DFT results

compound & method & remark & theoretical Tauc band gap [eV] & refractive index at 633 nm \\
\hline
amorphous Ti85Pb8Nb7 oxide & r²SCAN with HSE06's shift & a learned potential made the glass & 3.87 & 2.426 \\